Simulation summary

According to ωB97X-D3(BJ), the gas-phase ligand exchange Cu(dmap)2 + SiH2Cl2 → CuH(dmap) + SiHCl2OCH(CH2N(CH3)2)(CH3) (dmap: 1-dimethylamino-2-propoxide) has a Cu–H internuclear separation for the new bond in the first-listed product of 1.52 angstrom, a Mayer's bond order for the new copper-hydrogen bond in the first-listed product of 0.94, a Hirshfeld charge q(Cu) in the first product of 0.47 e, a length of the newly formed Si–O bond in the second product of 1.64 angstrom, a Si-O Mayer BO (bond formed, product 2) of 1.51 and a net charge on Si in the second product from Hirshfeld population analysis of 0.34 e.